Crystal & Symmetry & Case & Functional & Remark & Result \\
\hline
(0001) face of beta-Si3N4 carrying 6.0 NH2 sites and 6.0 NH sites per nm² & - & band of the C-H stretch of CH2 bonded to two C (the higher in wavenumber of 2 such; one mode per cell) at the reacting site after the step Ru(chd)(CO)3 → Ru(chd)(CO)2* + CO (chd = 1,3-cyclohexadiene), supercell cross-section 1.5 nm² & GGA-PBEsol & the product may have lower forms & mean length of the stretching bonds 1.106 Å \\
a single Co adatom on Ta(110) with Cr in a quarter of its top layer & - & - & r2SCAN+rVV10 & this method missed its lab check on metal adatoms; functionals disagree on its spin; the added element's arrangement is assumed & adsorption energy from the free atom (negative if bound) -4.567 eV \\
BN & - & recoiling N atom, hexagonal BN structure, bonded to 3 B, 192-atom cell at 0 K, at r2SCAN+rVV10's lattice, kicked about 3° off [-1010], 3° from pointing at a bonded neighbour, on a line that passes 0.1 Å from the B atom 1.4 Å ahead, one trajectory after a recoil of 88.7 eV & r2SCAN molecular dynamics & - & number of vacant B sites left 0.00; number of vacant N sites left 1; number of atoms left out of place (interstitial, shifted or on another element's site) 2; number of atoms that took a like atom's site 1; final distance of the struck atom from its site 0.0 Å \\
HfSiO4 & I41/amd & P on Si's site next to Si on Hf's site, charge +1, atom: P with 4 O at 1.51 to 1.56 Å, part of the defect & r²SCAN & - & Bader charge of P (ground state) 3.77 e \\
m-zirconium oxide & - & cobalt replacing zirconium, charge -1, spin 2, about C1 symmetry, nucleus: O with 3 Zr at 2.11 to 2.21 Å and 1 Co at 2.33 Å, 2.33 Å from the atom with the most spin & r2SCAN on HSE06 geometries & in a test radical the isotropic part was over 25% off the all-electron value & isotropic ¹⁷O hyperfine coupling a -8.24 MHz; axial ¹⁷O hyperfine coupling b (A∥ = a + 2b) -2.42 MHz \\
reaction SiI* + H* → HI* + Si* on Si-terminated NiSi2(111) precovered with 15.6 Si per nm² & - & cell cross-section 1.15 nm^2 & harmonic transition-state theory on rev-vdW-DF2 & this method missed its lab check on clean surfaces' barriers; an adsorbed state may be short-lived; the surface itself rearranges; no saddle, and the path may rise further & log10 of the backward rate constant in s⁻¹ (300 °C, per site at unit coverages) 8.4 \\
amorphous ZrF4 & - & reaction ZrH2* + 2 F* → Zr vacancy + ZrH2F2(g) at a top Zr atom (originally bonded to 6 F), 1.39 nm^2 surface supercell & r2SCAN+rVV10 & not checked against measurements; one site of one small amorphous model & desorption energy of the etch product 3.43 eV \\
a-Ga-Zn-O (cation ratio Ga:Zn = 1:5) & - & Ga atom (neighbours O at 1.83, 1.85 and 1.86 Å; nearest metal Zn at 2.70 Å; 1.56 Å from the defect) with the most spin in its sphere at an O vacancy with one H 3.4 Å away (charge 0; as H on metal; the missing O was bonded to 1 Ga and 3 Zn; the metals nearest to the vacant site are Ga at 1.6 Å, Zn at 1.9 Å, Zn at 2.4 Å, Zn at 2.5 Å and Zn at 3.3 Å) & LAK on r2SCAN geometries & a learned potential made the glass; the structure isn't a minimum in HSE06; this form is never the stable one in HSE06 & net s spin on the atom (in its PAW sphere) 0.068 electrons; net p spin on the atom (in its PAW sphere) 0.105 electrons; net d spin on the atom (in its PAW sphere) 0.010 electrons \\
excess Hf atom in non-crystalline Si3N4 & - & in charge state +1, EF = (E_VBM + E_CBM)/2, averaged over the most favourable site per cell & r²SCAN & not checked against measurements; a learned potential made the glass; the guest binds to a flaw of the glass in some cells; charge or spin leaves the guest in some cells & solution energy (against bulk Hf) 0.01 eV; solution energy (against a free Hf atom) -6.36 eV \\
O2/a-Al2O3, clean amorphous surface & - & associative (non-dissociative) adsorption at 0.90 nm⁻² & ωB97M-V//r2SCAN+rVV10 & not checked against measurements; one small patch, and a learned potential made the glass & adsorption energy (negative if bound) -0.18 eV \\
RuSi & Pm-3m & free-standing 1.44 nm thick (110) film, 7 atomic layers, 300 K, current along [001] & RPBE on rescaled r2SCAN geometries & not checked against measurements & ballistic conductance per width (Fermi level shifted by -0.2 eV) 13.7 G₀/nm; ballistic conductance per width (Fermi level shifted by -0.1 eV) 13.2 G₀/nm; ballistic conductance per width (Fermi level shifted by +0.1 eV) 12.6 G₀/nm; ballistic conductance per width (Fermi level shifted by +0.2 eV) 12.1 G₀/nm \\
interstitial C defect in the near-interface region of an Al2O3/4H-SiC(0001) stack & - & 0.5 Å into the amorphous Al2O3 from interface 2, the C face, (000-1), of 4H-SiC against Al2O3, bonded to 1 C + 3 Si at charge +2, bonded to 2 Al + 1 C + 1 Si at charge -4 & TASK & one site in one model; includes a wider rearrangement of the stack; involves a charge that breaks a bond of the interface's own; not converged with the cell's size; the same calculation in HSE06 missed its lab check & effective correlation energy U (charge -1) -1.35 eV; effective correlation energy U (charge -2) 2.27 eV \\
aluminum nitride (AlN) & - & silver replacing aluminum, charge +1, spin 3/2, about C3v symmetry, nucleus: Al with 4 N at 1.88 to 1.89 Å, 3.14 Å from the atom with the most spin, mean of 3 alike & DD-PBE0 on HSE06 geometries & the isotropic part lacks core polarization & isotropic ²⁷Al hyperfine coupling a -4.40 MHz; axial ²⁷Al hyperfine coupling b (A∥ = a + 2b) 0.39 MHz \\
reaction Ir(MeCp)* + O* → Ir(cyclo[C(CH2)CHCHCHCH])* + OH* on Ir(100) & - & - & harmonic transition-state theory on RPBE//rev-vdW-DF2 & - & log10 of the forward rate constant in s⁻¹ (200 °C, per site at unit coverages) 1.7; log10 of the forward rate constant in s⁻¹ (300 °C, per site at unit coverages) 3.5; log10 of the forward rate constant in s⁻¹ (400 °C, per site at unit coverages) 4.9 \\
Cu & Fm-3m & cleavage through a sheet of Bi on Cu sites in the (111) plane, 2.01 Bi per nm² or 1 per 9 primitive cells of the plane, neutral cell, cut between atomic planes 2.06 Å apart & r2SCAN+rVV10 on r2SCAN geometries & the same calculation in r2SCAN missed its lab check & change in the relaxed work of separation per Bi atom (its segregation energy from the crystal to the new surface, negative if it embrittles) -2.90 eV; relative change in the relaxed work of separation (from the pure crystal's) -25.0 % \\
protolytic cleavage of a ligand from HfCl4 by HN(CH3)2 yielding Hf(N(CH3)2)Cl3 and HCl in the gas phase & - & - & ωB97X-D3(BJ) & - & Hf-Cl distance (reacting bond in the first reactant) 2.31 Å; Hf-Cl Mayer bond order (reacting bond in the first reactant) 1.17; Hirshfeld charge on the Hf in the first reactant 0.66 e; H-N distance (reacting bond in the second reactant) 1.01 Å; H-N Mayer bond order (reacting bond in the second reactant) 0.98 \\